Calculations on chalcopyrite CuGaTe2 (I-42d) with hybrid DFT (HSE06) yield a lowest optical phonon frequency at Γ (imaginary shown as negative) of 57.57 cm⁻¹. With DFT (r2SCAN), we obtain for orthorhombic KSnH (Ama2) (under biaxial strain of -3% in the (001) plane) an elastic strain energy of 6.163 meV/atom and an average of the two in-plane principal stresses (tension taken as positive) of -1.218 GPa.